First-principles data

| formula | space group | method | heat of formation [eV per atom] |
|---|---|---|---|
| Pd2AsO4 | P-1 | r2SCAN meta-GGA | -0.74 |
| Ti5MoPt2 | I4/mmm | r2SCAN meta-GGA | -0.60 |
| Li5 O5 W1 | C2/m, #12 | r2SCAN+U | -2.22 |
| Ce1 In4 Pd1 | Cmcm, #63 | r2SCAN meta-GGA | -0.60 |
| Sr1 Zn13 | Fm-3c, #226 | r2SCAN meta-GGA | -0.21 |
| In2 Pt1 Sc3 | Cmmm, #65 | r2SCAN meta-GGA | -0.79 |
| Ag2 As1 Au1 Te4 | P2/m, #10 | r2SCAN+rVV10 | -0.03 |
| Cu1 La2 Rh3 Si4 | P-4m2, #115 | r2SCAN meta-GGA | -0.91 |
| johachidolite (CaAlB3O7) | - | r2SCAN meta-GGA | -2.96 |
| Au1 Ca1 Pd1 Y1 | F-43m, #216 | r2SCAN meta-GGA | -0.82 |
| Rh2 Te2 Y5 | Cmce, #64 | r2SCAN+rVV10 | -1.11 |
| Ca4 Pd1 Sr1 | Immm, #71 | r2SCAN meta-GGA | -0.22 |